Calculations on MgAg₂GeS₄ (space group Pc) with HSE yield a calculated Eg of 2.6 eV.

Calculations on AgSbS (space group Pnma) (spin-unpolarized) with r2SCAN+rVV10 yield a density ρ of 5.45 g/cm3 and a cohesive energy of 3.12 eV atom⁻¹.